First-principles data

Crystal  Space group  Case  Method  Computed smallest direct gap [eV]
YSc2AlN4  Cmmm  +2.4% biaxial strain in the (010) plane  HSE06  1.271